Computed values

* Pd7B3 (P63mc): DFT-r2SCAN shear modulus of elasticity 56 GPa, E 152 GPa